Computed values

At the hybrid DFT (HSE06) level, a (010)-oriented HgZnSe2 surface (Cm, no. 8) (d_slab = 10.3 Å) shows a mean nearest-neighbour distance of 2.485 angstrom, a film thickness t from the outermost nuclear positions of 8.882 angstrom and a min. internuclear distance of 2.398 angstrom.